Computed values

RPBE//r2SCAN+rVV10 predicts that the etch step (*Si)2(*SiH)SiF + HF(g) → (*Si)(*SiH)SiF2 + *SiH (HF breaking the Si-Si back bond; doped with As; As in place of a subsurface Si, two bonds from the site) on H-terminated Si(100)-(2×1) (one H per dimer atom) (periodic slab with a lateral area of 1.18 nm²) (remark: not checked against measurements; a state is metallic, and so sensitive to the k-mesh) has an adsorption energy ΔE<sub>ads</sub> of the unreacted species (more negative = more strongly bound) of -0.07 eV and a product energy relative to the separated reactants at the best site found of -0.30 eV.
ωB97M-V//r2SCAN+rVV10 with a CCSD(T) cluster correction gives the reaction SiH2(g) + CH3* → CH2(SiH3)* (insertion in a surface bond) at a surface Si atom at a step's edge on bilayer-stepped 4H-SiC(000-1), otherwise H-saturated (with an H-terminated Si neighbour, 2.62 nm² supercell) (remark: not checked against measurements; a structure isn't fully relaxed) an E<sub>ads</sub> of the unreacted molecule (negative = bound) of -0.40 eV and a reaction energy relative to the separated reactants of -2.44 eV.
HSE06-D3(BJ)//r2SCAN+rVV10 predicts that the etch step (*O)2SiF(OH) + H2O(g) → (*O)SiF(OH)2 + *OH (H2O breaking the Si-O back bond) on amorphous SiO<sub>2</sub> slab with an areal density of 4.1 OH per nm² (Si site, starting bonds (Å): F 1.59, O 1.59, O 1.61, O 1.63, cell 1.45 nm²) (remark: not checked against measurements; one patch of a glass that a learned potential made; one site of one small amorphous model; the reference surface relaxed to a lower form; the surface is metastable, as it has a lower form) has an adsorption energy E<sub>ads</sub> prior to reaction, with negative values for exothermic adsorption of -0.72 eV, a reaction energy from the separated reactants to the product of -0.05 eV and a lowest reaction energy found among the sites, separated reactants to product of -0.47 eV.
r2SCAN+rVV10 gives the reaction PH3(g) → PH2* + H* (dissociative adsorption; PH2 goes to the Si atom and H to the Ge atom) at the two atoms of one dimer (bare Ge and bare Si) on bare germanium (001) wafer surface, 2×1 reconstructed (2.56 nm² slab cell) (remark: not checked against measurements) an E<sub>ads</sub> of the unreacted molecule (negative = bound) of -1.24 eV and a reaction energy relative to the separated reactants of -1.87 eV.
rev-vdW-DF2//r2SCAN+rVV10 gives the reaction NH3(g) → NH2* + H* (dissociative adsorption) at the two atoms of one dimer (bare Ge and bare Ge) on clean Ge(001)-2×1 (2.56 nm² cell) (remark: not checked against measurements) an E<sub>ads</sub> of the unreacted molecule (negative = bound) of -0.98 eV and a reaction energy relative to the separated reactants of -0.63 eV.
RPBE//r2SCAN+rVV10 gives the reaction NH2* + aniline → NHPh* + NH3 (surface group's replacement) on β-Si3N4(10-10) with 4.5 NH2 and 4.5 NH per nm² (1.32 nm² cell) (remark: not checked against measurements) a binding energy of the reactant to the surface (negative if bound) of 0.12 eV, an energy of the separated products relative to the separated reactants of 0.52 eV, a reaction energy at the best site found, after byproduct desorption and relative to the separated reactants of 0.18 eV, an energy of the adsorbed products relative to the separated reactants, prior to desorption of 0.44 eV and a desorption energy of the gas-phase product of 0.09 eV.
HSE06-D3(BJ)//r2SCAN+rVV10 predicts that the reaction O-Hf(NMe2)3* + H2O → O-Hf(NMe2)2(OH)* + HNMe2 (co-reactant's ligand exchange; following O-H* + Hf(NMe2)4 → O-Hf(NMe2)3* + HNMe2; the grafted Hf is bonded to one O and one OH of the surface) on amorphous HfO<sub>2</sub> with 6.7×10¹⁴ OH/cm² (1.19 nm² slab cell) (remark: not checked against measurements; one patch of a glass that a learned potential made) has an E<sub>ads</sub> of the unreacted molecule (negative = bound) of -0.78 eV, an overall reaction energy, from separated reactants to separated products of -0.80 eV, a ΔE<sub>rxn</sub> from the separated reactants to the adsorbed products, prior to desorption of -1.34 eV and a desorption energy of the gaseous product of 0.54 eV.